Computed values

- one Nb atom on a free-standing 1H-MoS2 monolayer with a top-bottom S vacancy pair at the closest possible separation: RPBE on r2SCAN+rVV10 geometries (remark: the same calculation in r2SCAN+rVV10 missed its lab check) E_bind at the most favourable binding site, free-atom reference, positive when bound 4.81 eV, saddle-point energy for permeation relative to the free atom -1.13 eV, ΔE at the most stable site, relative to an adatom on the defect-free sheet -2.65 eV, relative energy of the pass-through transition state (zero: adatom on pristine sheet) 1.02 eV
- one Ag atom on free-standing pristine monolayer h-BN, at 2% biaxial tension: RPBE on r2SCAN+rVV10 geometries (remark: the same calculation in r2SCAN+rVV10 missed its lab check) E_bind at the most favourable binding site, free-atom reference, positive when bound -0.21 eV, saddle-point energy for permeation relative to the free atom 8.97 eV
- Li single atom on suspended monolayer h-BN with a single V_B defect: rev-vdW-DF2 on r2SCAN+rVV10 geometries (remark: the same calculation in r2SCAN+rVV10 missed its lab check) E_bind at the most favourable binding site, free-atom reference, positive when bound 5.23 eV, saddle-point energy for permeation relative to the free atom -3.72 eV, ΔE at the most stable site, relative to an adatom on the defect-free sheet -5.05 eV, relative energy of the pass-through transition state (zero: adatom on pristine sheet) -3.54 eV
- single Hf atom on free-standing monolayer 1H-MoS2 with a V_MoS6 vacancy complex (one Mo and its six S neighbours missing): RPBE on r2SCAN+rVV10 geometries (remark: the same calculation in r2SCAN+rVV10 missed its lab check; the empty opening is metastable) E_bind at the most favourable binding site, free-atom reference, positive when bound 8.36 eV, ΔE at the most stable site, relative to an adatom on the defect-free sheet -6.42 eV